{"compound": "amorphous indium silicon zinc oxide (In:Si:Zn = 3:1:2 in atomic ratio) with interstitial hydrogen", "system": "145-atom supercell, sample 1", "method": "DD-PBE0", "remark": "a learned potential made the glass; the activation energy is too high, to judge by measurements on In-Ga-Zn oxides", "effective long-range hopping barrier with the deepest site as energy zero, charge +1 [eV]": 1.28}